Computed values

diamond cubic Si, (001) face, 5.5 Å slab, dangling bonds saturated with H; WC (remark: doubtful: it includes the strain energy of another functional's geometry); excess energy per unit surface area vs. the bulk and free H2 molecules: 0.475 J m⁻²
Ge (space group Ia-3, No. 206), (110) face, 9.8 Å slab, dangling bonds saturated with H; rSCAN (remark: doubtful: it includes the strain energy of another functional's geometry); excess energy per unit surface area vs. the bulk and free H2 molecules: 0.326 J m⁻²
SiGe (space group R-3m), (0001) surface, 6.4 Å film, hydrogen-capped; DFT-PBEsol; excess energy per unit surface area vs. the bulk and free H2 molecules: 0.269 J m⁻²
lonsdaleite-type Sn, (0001) face, 3.8 Å slab, dangling bonds saturated with H; DFT-PBEsol; excess energy per unit surface area vs. the bulk and free H2 molecules: 0.336 J m⁻²